{"compound": "CaTaNO2", "space_group": "I4/mcm, #140", "method": "DFT (LDA)", "average volume per atom [A^3/atom]": 11.7}